DFT results

With r²SCAN + Boltzmann transport with a constant mean free path, we obtain for Ta3Be2 [P4/mbm, tetragonal] (at the r2SCAN equilibrium geometry) (remark: this method missed its lab check) a low-field Hall coefficient R0 for H ∥ a at T = 295 K of 0.849 ×10⁻¹⁰ m³/C, a RH (ordinary, B → 0, B ∥ c, T = 295 K, negative if electron-like) of 2.78 ×10⁻¹⁰ m³/C and a directional mean of the ordinary Hall coefficient for ωcτ ≪ 1 at 295 K (RH < 0 for electrons) of 1.49 ×10⁻¹⁰ m³/C.

Calculations on atomic fluorine adsorbed on TiN(100) exposing both N and Ti atoms with rev-vdW-DF2 yield a shortest adsorbate-to-substrate F–Ti bond distance of 1.83 Å.